First-principles data

r2SCAN gives YScSi₂O₇ (space group C2/m) an a-axis length of 10.37 Å, a unit-cell parameter b of 8.662 Å and a c of 6.724 Å.

r2SCAN predicts that the (111) surface of Ir2P (space group Fm-3m) (12.9 Å film) has a work function Φ of 5.00 eV.